Computed values

Compound  Theory  Remark  Reaction enthalpy ΔrH at T = 298 K [kJ mol⁻¹]
gas-phase reaction MoO2Br → MoOBr + O  r2SCAN-D4//PBE0-D3(BJ)  not checked against measurements  630.2